Calculated properties

Within r²SCAN+rVV10, Na4Br3Cl [Pm-3m] is found to have a 4p-projected electron count per Br site in the occupied bands of 5.7, an occupied Br 4p band center relative to the valence band maximum of -0.85 eV, a 3p-projected electron count per Cl site in the occupied bands of 5.8 and an occupied Cl 3p band center relative to the valence band maximum of -1.01 eV.
Within r²SCAN, barium disulfate [P$\bar{1}$, No. 2] is found to have a 5p-projected electron count per Ba site in the occupied bands of 6.0, an occupied Ba 5p band center relative to the valence band maximum of -10.39 eV, a 3p-projected electron count per S site in the occupied bands of 1.3, an occupied S 3p band center relative to the valence band maximum of -6.37 eV, a 2p-projected electron count per O site in the occupied bands of 4.9 and an occupied O 2p band center relative to the valence band maximum of -3.00 eV.